| Crystal | Case | Functional | Remark | Result |
|---|---|---|---|---|
| reaction Ru(CH3)Cp(CO)2* → RuCp(CO)2* + CH3* on Ru(0001) precovered with 7.5 CO per nm² | lateral cell area: 1.59 nm² | harmonic transition-state theory on optB88-vdW//rev-vdW-DF2 | the same calculation in rev-vdW-DF2 missed its lab check on clean surfaces' barriers; may be too fast, as any rise to the separated fragments isn't counted | log10 of the forward rate constant in s⁻¹ (200 °C) 8.7; log10 of the forward rate constant in s⁻¹ (300 °C) 9.4; log10 of the forward rate constant in s⁻¹ (400 °C) 10.0; log10 of the reaction probability per collision from the gas (300 °C, if the layer doesn't block it) 0.0 |
| an extra Mg atom in amorphous CaMgSi2O6 | charge +1, Fermi level at mid-gap, mean over cells' lowest sites | PBEsol on r²SCAN geometries | not checked against measurements; a learned potential made the glass; charge or spin leaves the guest in some cells | solution energy (against bulk Mg) -0.75 eV; solution energy (against a free Mg atom) -2.47 eV |